First-principles data

- methylated amorphous SiO<sub>2</sub> as a model for SiOCH, with 2.8 Si–CH<sub>3</sub> nm⁻² and 1.4 OH nm⁻², reaction O-H* + SiMe2(NMe2)2 → O-SiMe2(NMe2)* + HNMe2 (SiMe2(NMe2)2 = bis(dimethylamino)dimethylsilane), 1.45 nm² surface unit cell: ωB97M-V//r2SCAN+rVV10 with a CCSD(T) cluster correction (remark: r2SCAN+rVV10 missed its lab check on barriers; one patch of a glass that a learned potential made; the slab may have a lower form) energy of the transition state with respect to the separated reactants -0.41 eV